formula, system, functional, remark, zero-point-corrected log10 of the reverse reaction rate in s⁻¹ at 125 °C, zero-point-corrected log10 of the reverse reaction rate in s⁻¹ at 400 °C
regular O atom near the interface of amorphous Al2O3 on ZnO(11-20), "3.5 Å into the amorphous Al2O3 from interface 2, total charge +1, reaction: O-H → H on another O, sought towards the channel's middle", r2SCAN + transition-state theory with a kT/h prefactor, one path at one site in one model; the bonds that change differ from those named; not checked against measurements, 3.3, 7.4